DFT results

crystal & space group & system & method & remark & ΔE$_{f}$ [eV] \\
\hline
CaMg4Au2 & P42/mnm & neutral Mg vacancy, 28-atom cell, from the pure elements & MS1 & doubtful: it includes the strain energy of another functional's geometry & 1.36 \\